Mg1 S3 Sr2 [P-3m1, trigonal], (10-10) face, 3.5 Å thick film / HSE06 / calculated band-gap energy 1.6 eV